Calculated properties

Formula & Symmetry & Case & Method & Remark & Result \\
\hline
SrCu & R-3m & (11-20) surface, 4.3 Å film & HSE06 & - & calculated band gap 0.00 eV \\
In3CuIr2Mg3 & P-62m, No. 189 & (10-10) facet, 13.2 Å slab & vdW-DF-cx & doubtful: it includes the strain energy of another functional's geometry & surface energy 1.58 J/m2 \\
ZnCu2GeTe4 & I-4, No. 82 & substitutional Ga on the Zn site (GaZn), substitution level 1/4 & PBEsol & - & substitution energy 0.36 eV \\
TiNbGaAl & Pmmm & - & r2SCAN & - & lattice constant a 3.907 Å; lattice constant b 4.009 Å; lattice constant c 4.086 Å \\
Hg3SnSe4 & I-42m, No. 121 & - & rev-vdW-DF2 & - & calculated gap between filled and empty levels 0.075 eV \\
Hg2Zn3Se5 & Cm & Fe substituting for Zn (site 1 of 3), 1 in 9 & PBEsol & doubtful: the moment doesn't fit the electron count, so bands are partly filled on this k-mesh & net spin moment of the cell 4.222 μB; largest spin moment on one atom 3.238 μB \\
Sn2NiFeV2 & I-42d, No. 122 & neutral Sn vacancy (Vac_Sn), 24 atoms per supercell, pure elements as reference & r2SCAN & doubtful: it includes the strain energy of another functional's geometry & formation energy 3.09 eV \\
NbK3Se2Te2 & Fmm2, No. 42 & (110) facet, 20.2 Å slab & HSE06 & - & calculated smallest direct gap 2.074 eV \\
YRhPdIn & F-43m & (110) surface, 4.7 Å film & r2SCAN & - & density of states within about 0.2 eV of the Fermi level 0.465 states/eV per atom \\
Al2CuIr & Fm-3m, No. 225 & substitutional Pb on the Al site (PbAl), substitution level 1/16 & SG4 & doubtful & substitution energy 3.16 eV \\
SrMgBiI & R-3m & sheet, 1 layer & HSE06+D3 & - & ionization energy 5.31 eV \\
CdHg3STe3 & Amm2 & Zn substituting for Cd, 1 in 4 & r2SCAN & - & lattice constant a 4.494 Å; lattice constant b 9.045 Å; lattice constant c 12.76 Å; mean distance from the doped site to its 4 nearest neighbours 2.583 Å; change in volume per atom -1.354 % \\